Relaxed structures from a DFT study of an O vacancy near the interface of HfO2 on GaN(0001)

They can include metastable forms and reference structures, such as a clean host or a free molecule. Learned potentials proposed many of the starting structures, and made any amorphous part.

A periodic cell (Ga150H8Hf72N150O145, charge +1, net moment 1 μB), relaxed in HSE06:
525
Lattice="11.037 11.47 0 -11.92 11.47 0 0.3635 -0.1144 23.3649" pbc="T T T"
N 0.578 1.64 0.138
N -2.559 2.622 0.074
N 2.555 4.011 0.146
N 4.879 6.41 0.133
N -1.216 7.88 0.11
N -10.494 10.276 0.104
N 0.997 10.27 0.116
N -5.199 11.903 0.076
N 6.275 11.903 0.08
N -2.976 14.082 0.086
N -6.161 14.887 0.08
N 5.329 14.882 0.071
N 2.116 15.464 0.116
N -0.951 16.2 0.15
N -1.677 19.355 0.09
N -0.538 4.751 0.156
N -6.615 6.413 0.157
N 1.851 7.054 0.184
N -4.487 8.645 0.213
N 7.001 8.643 0.207
N -7.327 9.358 0.225
N 4.164 9.36 0.212
N 0.134 13.079 0.183
N 1.378 18.508 0.154
N -3.48 5.658 0.286
N -2.148 10.939 0.324
N 9.328 10.949 0.318
N -8.271 12.478 0.32
N -3.918 17.116 0.269
N 3.225 12.469 0.368
Ga 4.357 4.601 0.737
Ga 0.565 8.446 0.728
Ga -2.658 9.088 0.718
Ga 3.916 16.057 0.736
Ga 0.099 19.921 0.702
Ga -3.104 20.565 0.722
Ga -0.78 2.939 0.795
Ga -3.935 3.807 0.789
Ga 1.24 5.294 0.814
Ga -5.641 10.093 0.85
Ga 5.836 10.085 0.841
Ga -8.696 10.623 0.754
Ga 2.802 10.613 0.771
Ga -3.435 12.327 0.795
Ga 8.037 12.335 0.787
Ga -6.539 13.123 0.84
Ga -1.191 14.392 0.827
Ga -4.385 15.272 0.781
Ga 0.805 16.741 0.811
Ga -2.095 17.589 0.822
Ga -1.66 6.129 0.854
Ga 3.561 7.637 0.919
Ga 4.951 13.117 0.863
Ga -9.677 13.706 0.902
Ga 1.804 13.686 0.908
Ga 3.078 19.094 0.926
Ga -4.853 6.875 0.968
Ga 6.63 6.87 0.954
Ga -11.816 11.426 0.96
Ga -0.335 11.405 0.985
N 4.438 4.593 2.732
N 0.511 8.409 2.723
N -2.599 9.147 2.723
N -8.753 10.686 2.746
N 3.996 16.057 2.727
N 0.065 19.879 2.704
N -3.04 20.62 2.72
N -0.807 3.017 2.777
N -3.91 3.83 2.76
N 1.345 5.335 2.777
N -1.71 6.117 2.799
N 3.578 7.637 2.841
N -5.658 9.989 2.797
N 5.824 9.988 2.796
N 2.73 10.68 2.763
N -3.455 12.243 2.754
N 8.023 12.246 2.751
N -6.548 13.024 2.778
N 4.937 13.026 2.796
N -9.656 13.741 2.831
N 1.825 13.74 2.838
N -1.247 14.483 2.793
N -4.35 15.295 2.753
N 0.908 16.799 2.769
N -2.148 17.583 2.777
N 3.124 19.106 2.839
N -4.821 6.87 2.864
N 6.662 6.867 2.854
N -11.856 11.439 2.86
N -0.376 11.428 2.882
Ga -2.579 2.548 3.408
Ga 2.689 4.076 3.406
Ga -0.402 4.811 3.419
Ga -3.465 5.6 3.441
Ga 4.887 6.348 3.442
Ga 1.795 7.119 3.412
Ga -1.257 7.911 3.393
Ga -4.349 8.681 3.415
Ga 7.129 8.679 3.412
Ga -7.429 9.437 3.405
Ga 4.058 9.434 3.416
Ga -10.504 10.159 3.412
Ga 0.982 10.155 3.432
Ga -2.17 10.922 3.411
Ga 9.31 10.927 3.402
Ga -5.216 11.759 3.422
Ga 6.268 11.755 3.425
Ga -8.313 12.464 3.402
Ga 3.169 12.461 3.408
Ga -3.023 14.017 3.411
Ga -6.131 14.816 3.39
Ga 5.351 14.816 3.399
Ga 2.248 15.541 3.411
Ga -0.843 16.282 3.415
Ga -3.904 17.068 3.43
Ga 4.438 17.817 3.437
Ga 1.34 18.588 3.407
Ga -1.702 19.377 3.38
Ga 0.497 1.766 3.458
Ga 0.06 13.228 3.467
N -6.117 14.786 5.346
N 0.496 1.77 5.399
N -2.579 2.535 5.373
N 2.704 4.072 5.367
N -0.389 4.824 5.382
N -3.468 5.6 5.389
N 4.91 6.36 5.386
N 1.813 7.119 5.376
N -1.262 7.894 5.362
N -4.347 8.657 5.37
N 7.13 8.655 5.369
N -7.434 9.413 5.361
N 4.048 9.413 5.372
N 0.955 10.166 5.386
N -2.153 10.933 5.366
N 9.325 10.933 5.359
N -5.22 11.718 5.365
N 6.261 11.715 5.368
N -8.318 12.468 5.353
N 3.162 12.466 5.359
N 0.056 13.238 5.405
N -3.022 14.005 5.374
N 5.362 14.787 5.353
N 2.262 15.542 5.367
N -0.832 16.294 5.377
N -3.91 17.069 5.382
N 4.466 17.831 5.38
N 1.366 18.588 5.367
N -1.707 19.362 5.351
N 0.509 21.638 5.369
Ga 2.275 2.275 5.98
Ga -0.82 3.049 6.034
Ga 4.474 4.577 5.994
Ga 1.375 5.338 6.013
Ga -1.698 6.113 6.015
Ga -4.802 6.878 6.008
Ga 6.678 6.877 6.012
Ga 3.582 7.635 6.007
Ga 0.494 8.389 6.024
Ga -2.587 9.156 6.024
Ga 8.89 9.157 6.018
Ga -5.671 9.929 5.996
Ga 5.81 9.927 6.004
Ga -8.759 10.683 5.988
Ga 2.724 10.682 6.001
Ga -0.384 11.443 5.998
Ga 11.092 11.444 5.99
Ga -3.458 12.215 6.008
Ga 8.021 12.214 6.008
Ga -6.548 12.99 5.966
Ga 4.931 12.987 5.97
Ga 1.835 13.744 5.982
Ga -1.262 14.518 6.032
Ga -4.349 15.281 5.996
Ga 7.132 15.28 5.997
Ga 4.032 16.049 5.993
Ga 0.931 16.807 6.009
Ga -2.143 17.582 6.009
Ga 3.136 19.105 5.996
Ga 0.048 19.86 6.011
N 2.281 2.269 7.929
N 4.488 4.571 7.94
N -5.675 9.912 7.945
N -8.763 10.676 7.936
N 2.719 10.678 7.949
N 11.092 11.455 7.945
N -6.535 12.967 7.907
N 4.943 12.965 7.91
N 1.84 13.741 7.928
N 7.144 15.271 7.949
N 4.047 16.044 7.935
N -0.808 3.05 8.009
N 1.381 5.334 7.983
N -1.701 6.105 7.98
N -4.803 6.876 7.969
N 6.674 6.875 7.974
N 3.58 7.627 7.972
N 0.487 8.384 7.985
N -2.585 9.157 7.982
N 8.889 9.157 7.978
N 5.804 9.913 7.955
N -0.38 11.456 7.951
N -3.451 12.196 7.963
N 8.024 12.195 7.963
N -1.25 14.519 8.005
N -4.339 15.271 7.95
N 0.937 16.803 7.977
N -2.147 17.574 7.974
N 3.136 19.096 7.958
N 0.042 19.853 7.97
Ga 2.728 4.048 8.549
Ga -8.297 12.467 8.528
Ga 3.178 12.472 8.536
Ga -6.116 14.744 8.539
Ga 5.364 14.745 8.528
Ga 2.288 15.52 8.543
Ga 0.531 1.75 8.588
Ga -0.383 4.85 8.643
Ga -3.475 5.597 8.581
Ga 4.906 6.354 8.602
Ga 1.821 7.121 8.613
Ga -1.282 7.883 8.649
Ga -4.352 8.662 8.628
Ga 7.124 8.661 8.638
Ga -7.436 9.408 8.583
Ga 4.046 9.41 8.6
Ga 0.943 10.185 8.566
Ga -2.122 10.929 8.63
Ga 9.35 10.929 8.631
Ga -5.228 11.687 8.573
Ga 6.249 11.687 8.585
Ga 0.092 13.223 8.591
Ga -3.028 13.978 8.577
Ga 8.45 13.974 8.577
Ga -0.828 16.319 8.634
Ga -3.919 17.066 8.584
Ga 4.465 17.827 8.591
Ga 1.376 18.592 8.598
Ga -1.727 19.353 8.639
Ga 0.497 21.652 8.551
N 2.764 4.027 10.488
N -3.498 5.583 10.533
N -7.449 9.405 10.54
N 0.94 10.195 10.502
N -5.213 11.662 10.518
N 6.258 11.668 10.534
N -8.265 12.462 10.454
N 3.201 12.477 10.461
N 8.452 13.947 10.55
N -6.108 14.715 10.47
N 5.371 14.72 10.452
N 2.329 15.506 10.482
N -3.941 17.053 10.536
N 0.493 21.658 10.486
N 0.564 1.757 10.567
N 4.879 6.345 10.572
N 1.801 7.112 10.6
N -1.289 7.877 10.612
N -4.36 8.668 10.584
N 7.113 8.668 10.594
N 4.034 9.414 10.559
N -2.092 10.931 10.594
N 9.374 10.931 10.598
N 0.128 13.236 10.568
N -3.025 13.953 10.55
N -0.816 16.325 10.646
N 4.442 17.823 10.562
N 1.357 18.581 10.584
N -1.734 19.347 10.599
N -0.371 4.856 10.66
Ga 7.105 15.248 11.034
Ga -4.372 15.251 11.05
Ga 2.377 2.249 11.106
Ga -0.807 3.026 11.062
Ga 4.523 4.519 11.136
Ga 1.477 5.274 11.146
Ga -4.807 6.886 11.144
Ga 0.472 8.446 11.122
Ga -8.773 10.704 11.064
Ga 2.711 10.718 11.084
Ga -3.47 12.135 11.142
Ga 1.932 13.738 11.123
Ga -1.245 14.497 11.068
Ga 4.092 15.996 11.115
Ga 1.026 16.744 11.121
Ga 0.026 19.91 11.107
Ga 6.667 6.884 11.154
Ga 3.569 7.652 11.197
Ga -5.707 9.929 11.243
Ga -0.336 11.45 11.247
Ga 11.137 11.437 11.233
Ga 7.999 12.136 11.164
Ga -6.514 12.946 11.159
Ga 4.954 12.959 11.157
Ga 3.123 19.118 11.182
Ga -1.78 6.118 11.302
Ga -2.599 9.16 11.332
Ga 8.878 9.155 11.336
Ga 5.775 9.936 11.275
Ga -2.218 17.588 11.293
O -0.894 2.791 12.917
H -2.637 9.262 12.89
H 8.858 9.254 12.892
O -8.97 10.973 12.857
O 2.514 11.032 12.868
O -1.318 14.262 12.92
O -4.407 15.138 12.92
O 7.056 15.126 12.899
O 4.389 15.703 12.949
O 1.617 16.721 12.94
O 2.101 5.273 12.954
O -5.057 6.867 12.997
O 6.407 6.86 13.001
O 0.645 8.625 12.996
O -6.501 12.678 12.966
O 4.913 12.754 12.958
O -9.392 13.764 12.991
O 2.069 13.879 13.025
O -7.124 15.673 12.966
O 0.193 20.075 12.983
O -2.249 6.237 13.079
O 3.406 7.864 13.088
O -5.83 9.9 13.106
O 5.667 9.913 13.141
O -11.579 11.52 13.108
O -0.098 11.558 13.12
O -3.587 12.065 13.064
O 7.856 12.082 13.099
O -2.65 17.707 13.072
O 2.953 19.302 13.074
Hf 0.701 1.909 13.928
Hf 1.55 7.043 13.893
Hf -3.104 13.923 13.884
Hf 8.364 13.936 13.889
Hf 1.084 18.491 13.885
Hf 0.266 13.402 13.977
Hf -5.013 5.082 14.081
Hf -7.985 12.243 14.13
Hf -5.483 16.536 14.109
Hf -6.348 7.999 14.183
Hf 5.153 8.02 14.192
Hf 3.487 12.294 14.176
Hf -10.26 10.17 14.32
Hf 1.241 10.202 14.328
Hf 2.906 15.8 14.323
Hf 3.367 4.343 14.382
Hf -4.613 11.048 14.54
O 4.71 6.026 14.64
Hf 6.901 11.057 14.631
O 4.29 17.475 14.633
O -0.041 5.973 14.664
O -0.482 17.43 14.691
O -2.617 4.135 15.026
Hf -2.038 6.181 15.008
O -4.679 9 14.966
O 6.832 8.985 14.992
O -2.96 15.55 15.047
Hf -2.498 17.641 15.005
O 1.488 3.429 15.058
O 1.448 12.276 15.14
O -8.419 10.445 15.176
O 3.096 10.45 15.174
O -10.067 12.284 15.173
O 1.057 14.865 15.225
O -1.026 1.824 15.332
O -1.472 13.303 15.347
O 2.411 5.928 15.436
O -7.915 13.91 15.429
O 1.982 17.367 15.409
O 1.446 8.286 15.481
O 5.151 11.854 15.546
O -4.198 13.148 15.473
O 7.329 13.2 15.542
O 3.554 14.005 15.472
O 0.988 19.738 15.463
O -6.318 11.752 15.556
O -4.493 17.715 15.584
O -4.04 6.429 15.694
O -0.151 10.174 15.78
O -5.952 15.521 15.795
O 5.62 15.564 15.789
O -0.599 21.625 15.783
O -2.974 10.667 15.896
O 8.557 10.724 15.882
O -7.218 8.339 16.092
O 4.298 8.365 16.13
O -1.735 7.915 16.241
O -2.229 19.395 16.216
Hf 0.707 4.885 16.278
Hf 0.257 16.41 16.335
Hf -3.602 8.812 16.612
Hf 7.852 8.852 16.677
Hf -1.203 11.658 16.656
Hf 10.31 11.658 16.677
Hf -5.89 13.629 16.693
Hf 5.572 13.673 16.713
O -1.479 5.202 16.814
Hf -2.122 3.104 16.863
Hf -7.287 10.321 16.859
Hf 4.209 10.381 16.858
Hf -9.378 13.569 16.948
Hf -2.552 14.609 16.889
O -1.94 16.725 16.854
Hf 3.011 7.092 17.024
Hf 2.52 18.556 17.015
O 6.244 10.154 17.141
Hf 2.086 13.691 17.062
Hf -0.446 20.042 17.145
O 2.49 4.211 17.199
Hf 0.046 8.603 17.163
O -5.266 9.931 17.22
O 4.616 5.824 17.349
O 4.243 17.356 17.345
O -0.087 3.462 17.431
Hf -4.807 5.394 17.398
O 2.007 15.848 17.378
Hf -5.288 16.897 17.441
O 0.678 6.524 17.498
O 0.398 12.673 17.535
O 0.306 18.068 17.488
O 0.89 1.16 17.629
O -4.397 14.878 17.563
O 7.102 14.925 17.62
O -0.547 15.075 17.622
O -8.387 11.89 17.706
O 3.117 11.987 17.706
O 6.915 7.476 17.901
O 2.071 8.851 17.885
O 1.64 20.349 17.854
O -2.124 12.91 18.009
O 9.355 12.908 18.023
O -0.872 10.215 18.142
O 3.987 14.294 18.125
O -7.585 14.151 18.159
O -1.283 21.651 18.166
O -5.782 12.282 18.311
O 5.679 12.374 18.345
O -3.106 6.118 18.55
Hf -1.107 5.796 18.735
O -3.277 9.358 18.683
O 8.209 9.562 18.67
Hf 3.73 4.607 18.813
Hf 3.41 16.2 18.821
O -3.542 17.219 18.831
O 4.428 9.847 18.85
O -7.081 9.87 18.898
Hf -1.575 17.066 18.864
O 2.987 6.61 19.091
O -0.848 7.766 19.137
O 2.625 18.173 19.086
O -1.503 19.086 19.109
Hf 0.037 2.343 19.168
Hf -5.07 10.458 19.177
Hf 6.395 10.545 19.169
Hf -0.41 13.711 19.193
O -6.131 16.202 19.242
O 1.649 14.201 19.322
O 5.459 16.328 19.27
O 1.928 3.18 19.416
O -1.352 3.917 19.531
Hf -7.548 12.44 19.622
Hf 3.904 12.571 19.629
Hf -8.641 8.891 19.725
Hf 2.867 8.906 19.74
O -1.862 15.173 19.651
Hf -4.011 19.036 19.721
Hf -3.538 7.549 19.933
Hf -1.784 10.402 19.928
Hf 9.674 10.489 19.927
O -0.037 0.585 20.258
O -0.514 11.997 20.3
O 6.457 8.896 20.434
O -9.065 10.699 20.412
O 2.378 10.714 20.357
O -3.521 11.546 20.378
O 7.94 11.63 20.419
O -5.044 8.837 20.473
O 5.305 11.507 20.742
O -6.353 13.865 20.719
O 5.125 13.941 20.703
O -6.135 11.437 20.754
O 0.909 16.574 20.8
O -1.648 6.045 20.933
O 1.436 7.941 20.918
O 0.906 19.344 20.854
O 3.807 4.656 20.962
O 3.464 16.154 20.959
O -2.869 20.218 20.982
O 1.174 5.256 21.136
O -7.495 7.906 21.139
O 4.042 7.91 21.099
O -2.384 8.734 21.066
Hf -5.785 15.788 21.148
O -1.872 17.364 21.067
O -0.272 9.836 21.227
O -9.056 13.015 21.155
O 7.515 14.896 21.235
Hf 5.696 15.837 21.189
O -5.058 17.889 21.165
O -0.735 21.34 21.202
O 0.034 2.854 21.276
O -4.614 6.407 21.269
Hf -0.544 7.806 21.324
O 2.519 12.949 21.316
O -0.271 14.294 21.291
O -3.994 14.838 21.266
Hf -1.09 19.298 21.292
Hf 1.669 14.794 21.447
Hf 1.992 3.386 21.501
Hf 2.681 6.425 21.495
Hf -4.771 12.742 21.468
Hf 6.684 12.788 21.492
Hf 2.186 17.889 21.46
Hf -1.522 4.036 21.613
Hf -10.475 11.433 21.578
Hf 1.018 11.4 21.61
Hf -1.933 15.386 21.684
Hf -5.762 8.012 22.14
Hf 5.792 8.005 22.069
H -3.673 17.232 22.645
H -3.245 5.788 22.667
H -1.69 10.834 22.679
H 9.779 10.835 22.672
H -7.952 12.477 22.671
H 3.531 12.458 22.717
